{"compound": "CdZn3S4", "space_group": "R3m", "system": "(11-20) surface, 3.9 Å film", "method": "LDA", "E_vac − E_CBM [eV]": 3.60}